Simulation summary

formula  symmetry  functional  result
Ag₃Pt₂Ba₃  Cmcm, orthorhombic  r2SCAN  Drude plasma frequency 2.23 eV; Fermi-surface rms average of vF 4.51 ×10⁵ m/s; ρ0λ product 47.3 ×10⁻¹⁶ Ω m²; minimum plasma energy ħω_p 1.86 eV; max. plasma freq. 2.60 eV; ρ0λ along the best axis 34.3 ×10⁻¹⁶ Ω m²
Pt2Zn3Sn2  P63/mmc  r2SCAN  Drude plasma frequency 5.67 eV; Fermi-surface rms average of vF 9.41 ×10⁵ m/s; ρ0λ product 14.7 ×10⁻¹⁶ Ω m²; minimum plasma energy ħω_p 4.34 eV; max. plasma freq. 6.22 eV; ρ0λ along the best axis 12.3 ×10⁻¹⁶ Ω m²
Al₄Zn₃AuY₂  P4̄m2, tetragonal  r2SCAN  Drude plasma frequency 4.92 eV; Fermi-surface rms average of vF 7.73 ×10⁵ m/s; ρ0λ product 16.2 ×10⁻¹⁶ Ω m²; minimum plasma energy ħω_p 4.58 eV; max. plasma freq. 5.08 eV; ρ0λ along the best axis 15.2 ×10⁻¹⁶ Ω m²
Ag₅CuY₆  Immm, orthorhombic  r2SCAN  Drude plasma frequency 4.63 eV; Fermi-surface rms average of vF 5.86 ×10⁵ m/s; ρ0λ product 13.9 ×10⁻¹⁶ Ω m²; minimum plasma energy ħω_p 4.59 eV; max. plasma freq. 4.66 eV; ρ0λ along the best axis 13.7 ×10⁻¹⁶ Ω m²
PdLi  P6̄m2, hexagonal  r2SCAN  Drude plasma frequency 6.30 eV; Fermi-surface rms average of vF 8.94 ×10⁵ m/s; ρ0λ product 11.8 ×10⁻¹⁶ Ω m²; minimum plasma energy ħω_p 3.50 eV; max. plasma freq. 7.31 eV; ρ0λ along the best axis 8.91 ×10⁻¹⁶ Ω m²
AlPdRhNi  F4̄3m, cubic  r2SCAN  Drude plasma frequency 1.41 eV; Fermi-surface rms average of vF 1.36 ×10⁵ m/s; ρ0λ product 42.0 ×10⁻¹⁶ Ω m²
Np₃S₆H  Cmc2₁, orthorhombic  r2SCAN  Drude plasma frequency 0.80 eV; Fermi-surface rms average of vF 1.11 ×10⁵ m/s; ρ0λ product 92.2 ×10⁻¹⁶ Ω m²; minimum plasma energy ħω_p 0.17 eV; max. plasma freq. 1.08 eV; ρ0λ along the best axis 46.6 ×10⁻¹⁶ Ω m²
GaRhZr₆  R3̄, rhombohedral  r2SCAN  Drude plasma frequency 3.04 eV; Fermi-surface rms average of vF 2.59 ×10⁵ m/s; ρ0λ product 14.8 ×10⁻¹⁶ Ω m²; minimum plasma energy ħω_p 2.97 eV; max. plasma freq. 3.08 eV; ρ0λ along the best axis 14.7 ×10⁻¹⁶ Ω m²
InZn₂Sc  P4/mmm, tetragonal  r2SCAN  Drude plasma frequency 6.20 eV; Fermi-surface rms average of vF 6.82 ×10⁵ m/s; ρ0λ product 9.46 ×10⁻¹⁶ Ω m²; minimum plasma energy ħω_p 5.92 eV; max. plasma freq. 6.71 eV; ρ0λ along the best axis 8.24 ×10⁻¹⁶ Ω m²
MnZrP  Pnma, orthorhombic  r2SCAN  Drude plasma frequency 2.16 eV; Fermi-surface rms average of vF 3.27 ×10⁵ m/s; ρ0λ product 36.8 ×10⁻¹⁶ Ω m²; minimum plasma energy ħω_p 1.69 eV; max. plasma freq. 2.46 eV; ρ0λ along the best axis 27.4 ×10⁻¹⁶ Ω m²
SnPd₂Y  P2₁/m, monoclinic  r2SCAN  Drude plasma frequency 4.50 eV; Fermi-surface rms average of vF 6.06 ×10⁵ m/s; ρ0λ product 15.6 ×10⁻¹⁶ Ω m²; minimum plasma energy ħω_p 4.13 eV; max. plasma freq. 4.83 eV; ρ0λ along the best axis 13.6 ×10⁻¹⁶ Ω m²
Ga₃PdNi₂  P4/mmm, tetragonal  r2SCAN  Drude plasma frequency 6.82 eV; Fermi-surface rms average of vF 7.77 ×10⁵ m/s; ρ0λ product 8.37 ×10⁻¹⁶ Ω m²; minimum plasma energy ħω_p 6.54 eV; max. plasma freq. 6.96 eV; ρ0λ along the best axis 7.79 ×10⁻¹⁶ Ω m²
Ga₉Ni₂Sr₃  Immm, orthorhombic  r2SCAN  Drude plasma frequency 3.60 eV; Fermi-surface rms average of vF 4.83 ×10⁵ m/s; ρ0λ product 19.6 ×10⁻¹⁶ Ω m²; minimum plasma energy ħω_p 2.60 eV; max. plasma freq. 4.36 eV; ρ0λ along the best axis 14.0 ×10⁻¹⁶ Ω m²
ZnCa  Pnma, orthorhombic  r2SCAN  Drude plasma frequency 4.55 eV; Fermi-surface rms average of vF 5.69 ×10⁵ m/s; ρ0λ product 14.1 ×10⁻¹⁶ Ω m²; minimum plasma energy ħω_p 3.42 eV; max. plasma freq. 5.72 eV; ρ0λ along the best axis 9.35 ×10⁻¹⁶ Ω m²
Al₂InY₂  P4/mbm, tetragonal  r2SCAN  Drude plasma frequency 3.17 eV; Fermi-surface rms average of vF 4.10 ×10⁵ m/s; ρ0λ product 21.4 ×10⁻¹⁶ Ω m²; minimum plasma energy ħω_p 2.91 eV; max. plasma freq. 3.30 eV; ρ0λ along the best axis 20.6 ×10⁻¹⁶ Ω m²
AlNi₆Sb  P4/mmm, tetragonal  r2SCAN  Drude plasma frequency 1.71 eV; Fermi-surface rms average of vF 1.35 ×10⁵ m/s; ρ0λ product 28.4 ×10⁻¹⁶ Ω m²; minimum plasma energy ħω_p 1.21 eV; max. plasma freq. 1.92 eV; ρ0λ along the best axis 23.4 ×10⁻¹⁶ Ω m²
FeNbTi₃  C2/m, monoclinic  r2SCAN  Drude plasma frequency 1.87 eV; Fermi-surface rms average of vF 1.65 ×10⁵ m/s; ρ0λ product 25.3 ×10⁻¹⁶ Ω m²; minimum plasma energy ħω_p 1.50 eV; max. plasma freq. 2.06 eV; ρ0λ along the best axis 20.5 ×10⁻¹⁶ Ω m²
In₂Mg₇  P3̄1m, trigonal  r2SCAN  Drude plasma frequency 6.39 eV; Fermi-surface rms average of vF 9.78 ×10⁵ m/s; ρ0λ product 12.7 ×10⁻¹⁶ Ω m²; minimum plasma energy ħω_p 5.79 eV; max. plasma freq. 6.66 eV; ρ0λ along the best axis 12.0 ×10⁻¹⁶ Ω m²
ordered Hf₀.₅Zr₀.₅C  R3̄m, rhombohedral  r2SCAN  Drude plasma frequency 3.52 eV; Fermi-surface rms average of vF 7.06 ×10⁵ m/s; ρ0λ product 29.7 ×10⁻¹⁶ Ω m²; minimum plasma energy ħω_p 3.52 eV; max. plasma freq. 3.53 eV; ρ0λ along the best axis 29.5 ×10⁻¹⁶ Ω m²
Cs₆SCl₂  Pnnm, orthorhombic  r2SCAN+rVV10  Drude plasma frequency 0.70 eV; Fermi-surface rms average of vF 2.91 ×10⁵ m/s; ρ0λ product 323 ×10⁻¹⁶ Ω m²; minimum plasma energy ħω_p 0.29 eV; max. plasma freq. 0.92 eV; ρ0λ along the best axis 202 ×10⁻¹⁶ Ω m²
Ni2IrSb  P4/mmm  r2SCAN  Drude plasma frequency 3.73 eV; Fermi-surface rms average of vF 3.92 ×10⁵ m/s; ρ0λ product 14.4 ×10⁻¹⁶ Ω m²; minimum plasma energy ħω_p 2.75 eV; max. plasma freq. 4.13 eV; ρ0λ along the best axis 12.2 ×10⁻¹⁶ Ω m²
Al₂Fe₃Mn  Cmmm, orthorhombic  r2SCAN  Drude plasma frequency 3.78 eV; Fermi-surface rms average of vF 3.86 ×10⁵ m/s; ρ0λ product 15.2 ×10⁻¹⁶ Ω m²; minimum plasma energy ħω_p 3.35 eV; max. plasma freq. 4.24 eV; ρ0λ along the best axis 12.7 ×10⁻¹⁶ Ω m²
Sn₂RhSr₂  C2/m, monoclinic  r2SCAN  Drude plasma frequency 2.56 eV; Fermi-surface rms average of vF 3.66 ×10⁵ m/s; ρ0λ product 31.7 ×10⁻¹⁶ Ω m²; minimum plasma energy ħω_p 1.51 eV; max. plasma freq. 3.59 eV; ρ0λ along the best axis 17.5 ×10⁻¹⁶ Ω m²
Fe2TiAl  P4/mmm  r2SCAN  Drude plasma frequency 4.37 eV; Fermi-surface rms average of vF 4.35 ×10⁵ m/s; ρ0λ product 12.5 ×10⁻¹⁶ Ω m²; minimum plasma energy ħω_p 3.83 eV; max. plasma freq. 4.62 eV; ρ0λ along the best axis 11.7 ×10⁻¹⁶ Ω m²